[DFT (PBEsol)] monoclinic Y6ScGaN8 (C2/m, no. 12), ε = +3% along [010], all other strain components zero: E_strain = 11.64 meV atom⁻¹, uniaxial stress (tension positive) = 9.268 GPa
[DFT (PBEsol)] Na2SnWO6 (R-3), +1.5% biaxial strain in the (0001) plane: E_strain = 4.139 meV atom⁻¹, mean in-plane stress (negative in compression) = 3.934 GPa
[DFT (PBE)] Cu2H2OS (Pm), -0.8% uniaxial strain along [010]: E_strain = 0.123 meV atom⁻¹, uniaxial stress (tension positive) = -0.382 GPa
[SevenNet-l3i5 (machine-learned potential)] NaLi2CuO2 (I4mm), +1.5% biaxial strain in the (001) plane: E_strain = 1.541 meV atom⁻¹, mean in-plane stress (negative in compression) = 1.332 GPa
[SevenNet-0 (machine-learned potential)] MgGeO3 (Cm), +1.5% shear strain between [010] and [100]: E_strain = 0.470 meV atom⁻¹, shearing stress (τ) = 0.891 GPa
[SevenNet-0 (machine-learned potential)] orthorhombic HfNiGeSi (Pmn2_1, no. 31), +2.4% (010) biaxial strain (remark: doubtful: it relaxed to a cell whose proportions differ from the given one's by over 8%): E_strain = 7.875 meV atom⁻¹, mean in-plane stress (negative in compression) = 3.235 GPa
[PET-OMat-S (machine-learned potential)] zinc-blende aluminum phosphide (F-43m, no. 216), +1% (111) biaxial strain: E_strain = 2.400 meV atom⁻¹, mean in-plane stress (negative in compression) = 1.798 GPa
[rev-vdW-DF2] SnMgSTe (R3m), -1.5% biaxial strain in the (0001) plane: E_strain = 3.157 meV atom⁻¹, mean in-plane stress (negative in compression) = -1.318 GPa
[PET-OMat-S (machine-learned potential)] Mg2Pb (Fm-3m), -3% uniaxial strain along [001]: E_strain = 3.401 meV atom⁻¹, uniaxial stress (tension positive) = -1.289 GPa
[DFT (PBEsol)] tetragonal Sr2Pb2ZrSnTi2O12 (I4mm, no. 107), -3% (110) biaxial strain, out-of-plane dimension fixed: E_strain = 29.52 meV atom⁻¹, mean in-plane stress (negative in compression) = -12.89 GPa
[PBE+D3(BJ)] trigonal In3GaTeSe3 (P3m1, no. 156), uniaxial strain ε = -1% along [0001]: E_strain = 0.372 meV atom⁻¹, uniaxial stress (tension positive) = -0.372 GPa
[DFT (PBE)] cubic Mg3ZnO4 (Pm-3m, no. 221), uniaxial strain ε = -1.5% along [111]: E_strain = 2.133 meV atom⁻¹, uniaxial stress (tension positive) = -4.426 GPa
[DFT (PBE)] orthorhombic cesium strontium bromide (CsSrBr3) (Pnma, no. 62), +2% (001) biaxial strain: E_strain = 2.119 meV atom⁻¹, mean in-plane stress (negative in compression) = 0.432 GPa
[DFT (PBE)] orthorhombic In2GaAl2Sb5 (Imm2, no. 44), +1.5% [010]/[100] shear strain: E_strain = 0.396 meV atom⁻¹, shearing stress (τ) = 0.260 GPa
[GFN1-xTB (tight binding)] fluorite-type CoSi2 (Fm-3m), +0.8% biaxial strain in the (110) plane: E_strain = 1.190 meV atom⁻¹, mean in-plane stress (negative in compression) = 1.558 GPa
[DFT (PBEsol)] B6O (R-3m), +1.6% uniaxial strain along [1-100]: E_strain = 3.102 meV atom⁻¹, uniaxial stress (tension positive) = 8.737 GPa
[DFT (r2SCAN)] trigonal Al3NPAs (P3m1, no. 156), +1% (0001) biaxial strain: E_strain = 2.195 meV atom⁻¹, mean in-plane stress (negative in compression) = 1.982 GPa
[PBE+D3(BJ)] trigonal CuP2SbSe6 (P-31c, no. 163), +1.6% (11-20) biaxial strain: E_strain = 1.699 meV atom⁻¹, mean in-plane stress (negative in compression) = 0.733 GPa
[rigid-ion Morse (force field)] monoclinic GeSiO4 (P2_1/c, no. 14), uniaxial strain ε = -1.5% along [001]: E_strain = 2.489 meV atom⁻¹, uniaxial stress (tension positive) = -5.951 GPa
[PET-OMat-S+D3(BJ) (machine-learned potential)] rhombohedral In8PAs7 (R3, no. 146), uniaxial strain ε = +1.5% along [1-100]: E_strain = 1.121 meV atom⁻¹, uniaxial stress (tension positive) = 0.959 GPa
[SevenNet-l3i5 (machine-learned potential)] trigonal CdZn3S2Se2 (P3m1, no. 156), -2.4% (0001) biaxial strain: E_strain = 8.834 meV atom⁻¹, mean in-plane stress (negative in compression) = -2.612 GPa
[Stillinger-Weber (force field)] CdZnS2 (P3m1), +3% uniaxial strain along [11-20], other dimensions held: E_strain = 8.350 meV atom⁻¹, uniaxial stress (tension positive) = 3.961 GPa
[PET-MAD-S 1.6 (machine-learned potential)] monoclinic TaW3Si8 (C2/m, no. 12), uniaxial strain ε = +2% along [100]: E_strain = 6.777 meV atom⁻¹, uniaxial stress (tension positive) = 7.948 GPa
[MACE-MPA-0 (machine-learned potential)] trigonal In2AlAsSb2 (P3m1, no. 156), -1.6% (0001) biaxial strain: E_strain = 4.485 meV atom⁻¹, mean in-plane stress (negative in compression) = -1.438 GPa